Calculations on aqueous [PdCl4]²⁻ (square planar, singlet) with B3LYP-D4/C-PCM with no outer waters yield an internuclear distance of the Pd–Cl bond of 2.363 Å.